First-principles data

r2SCAN+rVV10 gives GaAs (110) surface, bare before adsorption, with 5.9 × 10¹⁴ Br atoms/cm² adsorbed (1.35 nm² surface cell) (remark: a rebuilt layer, which a real surface needn't reach) an avg. Bader partial charge, added Br on 2 Ga of -0.51 e and a d_Br-Ga (avg.), added Br bound to 2 Ga of 2.510 Å.